Simulation summary

Formula & Space group & Functional & Cohesive energy correction ΔE$_{coh}$ from diffusion quantum Monte Carlo [eV/atom] \\
\hline
Sr2(CN2)Cl2 & C2/m & diffusion Monte Carlo on cohesion (with LDA's fixed nodes, against r²SCAN) & -0.03 \\
SrSiF6 & R-3m & diffusion Monte Carlo on cohesion (with LDA's fixed nodes, against r²SCAN) & 0.02 \\
C6H4BO2Br & C2/c & diffusion Monte Carlo on cohesion (with LDA's fixed nodes, against r²SCAN+rVV10) & -0.07 \\
okayamalite (B$_{2}$Ca$_{2}$O$_{7}$Si) & - & diffusion Monte Carlo on cohesion (with LDA's fixed nodes, against r²SCAN) & -0.04 \\